Calculations on PuZnPN (R-3m) with r²SCAN yield an interband ε2 (3 eV) of 6.5 and an interband ε2 (5 eV) of 12.
With r²SCAN + SOC, we obtain for K2Ti(OH)6 (R-3) a valence spin splitting of 0.00 meV, a valence spin splitting coefficient α of 0.00 eV Å, a conduction spin splitting of 0.00 meV and a conduction spin splitting coefficient α of 0.00 eV Å.
Calculations on BaPtO3 (P63mc) with r²SCAN yield a hole mass (in the ab plane) of 10 m_e and a hole mass (along c) of 1.3 m_e.
Calculations on Rh3Al5 (Cmmm) with r²SCAN yield a colour CIELAB (L*) of 73, a colour CIELAB (a*) of 1, a colour CIELAB (b*) of 1 and a colour CIELAB (C*) of 1.
With r²SCAN, we obtain for CaY2AlN (P4/mmm) an elastic constant (C11) of 171 GPa, an elastic constant (C12) of 51.1 GPa, an elastic constant (C13) of 34.7 GPa, an elastic constant (C33) of 150 GPa, an elastic constant (C44) of 63.7 GPa and an elastic constant (C66) of 77.3 GPa.
Calculations on LaAgCdAs2 (P3m1) with r²SCAN yield a mean Bader charge (La) of 1.67 e, a mean Bader charge (Ag) of 0.03 e, a mean Bader charge (Cd) of 0.54 e and a mean Bader charge (As) of -1.12 e.
With r²SCAN+rVV10, we obtain for RbAg2SbCl6 (R3) a nearest neighbours (Sb–Cl) of 2.58 Å, a nearest neighbours (Ag–Cl) of 2.61 Å and a nearest neighbours (Rb–Cl) of 3.19 Å.
Calculations on SrAg4As2 (R-3m) with r²SCAN yield a field gradient Vzz (Sr) of -0.89 ×10²¹ V/m², a field gradient's asymmetry (Sr) of 0.00, a quadrupole coupling size (Sr) of 6.54 MHz, a highest NQR line (Sr) of 1.09 MHz, a field gradient Vzz (As) of 2.10 ×10²¹ V/m² and a field gradient's asymmetry (As) of 0.00.
With r²SCAN+rVV10, we obtain for Y5CTe4 (I4) a mean Bader basin volume (Y) of 16.8 Å³, a mean Bader basin volume (C) of 24.3 Å³ and a mean Bader basin volume (Te) of 39.5 Å³.
Calculations on Ba2GeN (Pnma) with r²SCAN+rVV10 yield a resistivity times mean free path along worst axis of 34.1 ×10⁻¹⁶ Ω m² and a spin polarisation of current of -19 %.
With r²SCAN, we obtain for Ca2RhPtZn (Imm2) a resistivity times mean free path along worst axis of 25.5 ×10⁻¹⁶ Ω m².
Calculations on La4Ni2Al5 (P2/m) with r²SCAN yield an electrons per atom (filled shells, La 5d) of 2.3, a band centre from the Fermi level (filled shells, La 5d) of -2.04 eV, an electrons per atom (filled shells, La 4f) of 0.2, a band centre from the Fermi level (filled shells, La 4f) of -1.26 eV, an electrons per atom (filled shells, Ni 3d) of 8.9 and a band centre from the Fermi level (filled shells, Ni 3d) of -1.81 eV.
With r²SCAN+rVV10, we obtain for ordered TlBr0.5Cl0.5 (Fm-3m) an energy above hull of 6 meV/atom, a cohesive energy of 2.95 eV/atom, a density of 7.49 g/cm³ and a formation energy with spin-orbit coupling of -0.991 eV/atom.
With r²SCAN+rVV10, we obtain for C12H8AgF3N2O4S (P-1) a hole mass (at 16° from c) of 47 m_e.
Calculations on PrMnSi2 (Cmcm) with r²SCAN yield an elastic constant (C44) of 75.7 GPa, an elastic constant (C55) of 73.9 GPa and an elastic constant (C66) of 82.2 GPa.
Calculations on Sr2CePtO6 (P2_1/c) with r²SCAN yield a formation energy of -2.61 eV per atom.